| formula | system | theory | remark | result |
|---|---|---|---|---|
| yttrium- and germanium-doped Pca2_1 ZrO₂ with the two dopants on 12.5% and 6.25% of the cation sites respectively and 3.12% of the O sites vacant for charge compensation | no applied stress, random alloy modelled by one Zr₂₆Y₄Ge₂O₆₂ SQS, single-domain, axis convention: 1 the longest axis, 3 parallel to P on the fluorite-referenced branch | LDA | not checked against measurements; the polar phase is strongly distorted; functionals disagree widely | piezoelectric coefficient e33 -1.22 C m⁻² |
| wurtzite-structure AlN containing 25 at.% zinc and 25 at.% tin relative to total cations | stress-free, Al₂₄Zn₁₂Sn₁₂N₄₈ SQS supercell, one configuration, monodomain | r2SCAN | not checked against measurements | piezoelectric coefficient e33 1.29 C m⁻²; piezoelectric coefficient e31 -0.54 C m⁻²; piezoelectric coefficient e15 -0.36 C m⁻²; effective thin-film piezoelectric coefficient e31,f -0.93 C m⁻² |
| wurtzite Al₀.₇₅Sc₀.₂₅N containing 8.33 at.% lanthanum relative to total cations | (0001) layer biaxially strained by -1%, one quasi-random Al₃₂Sc₁₂La₄N₄₈ structure, one polar domain | r²SCAN+rVV10 | not checked against measurements | piezoelectric coefficient e33 2.08 C m⁻²; piezoelectric coefficient e31 -0.68 C m⁻²; piezoelectric coefficient e15 -0.52 C m⁻²; effective thin-film piezoelectric coefficient e31,f -1.67 C m⁻² |
| wurtzite GaN containing 8.33 at.% yttrium relative to total cations | (0001) layer biaxially strained by +1%, one quasi-random Ga₄₄Y₄N₄₈ structure, one polar domain | r2SCAN | not checked against measurements | piezoelectric coefficient e33 1.21 C m⁻²; piezoelectric coefficient e31 -0.39 C m⁻²; piezoelectric coefficient e15 -0.23 C m⁻²; effective thin-film piezoelectric coefficient e31,f -0.78 C m⁻² |
| Pca2₁ ZrO₂ with Lu on 12.5% and Nb on 12.5% of the cation sites | no applied stress, random alloy modelled by one Zr₂₄Lu₄Nb₄O₆₄ SQS, single-domain, axis convention: 1 the longest axis, 3 parallel to P on the fluorite-referenced branch | PBEsol | not checked against measurements | piezoelectric coefficient e33 -1.62 C m⁻²; piezoelectric coefficient e31 -1.99 C m⁻²; piezoelectric coefficient e32 -1.87 C m⁻²; piezoelectric coefficient e15 -0.33 C m⁻²; piezoelectric coefficient e24 0.85 C m⁻² |
| wurtzite AlN with Zn on 16.7% of the cation sites and Zr on 16.7% of the cation sites | (0001) film at -1% biaxial strain, one quasi-random Al32Zn8Zr8N48 cell, single domain | PBEsol | not checked against measurements | piezoelectric coefficient e33 1.93 C m⁻²; piezoelectric coefficient e31 -0.75 C m⁻²; piezoelectric coefficient e15 -0.42 C m⁻²; effective thin-film piezoelectric coefficient e31,f -1.66 C m⁻² |
| wurtzite-structure Al₀.₇₅Sc₀.₂₅N containing 2.08 at.% calcium and 2.08 at.% zirconium relative to total cations | stress-free, Al₃₄Sc₁₂ZrCaN₄₈ SQS supercell, one configuration, monodomain | HSE06 | not checked against measurements | piezoelectric coefficient e33 2.24 C m⁻²; piezoelectric coefficient e31 -0.69 C m⁻²; piezoelectric coefficient e15 -0.29 C m⁻²; effective thin-film piezoelectric coefficient e31,f -1.89 C m⁻² |
| ZrO₂ in the polar orthorhombic Pca2_1 phase | (101) layer strained biaxially by +3%, no domain walls, long axis as 1 and polarization direction as 3, fluorite taken as the nonpolar reference | LDA | not checked against measurements; functionals disagree widely | piezoelectric coefficient e33 -2.05 C m⁻² |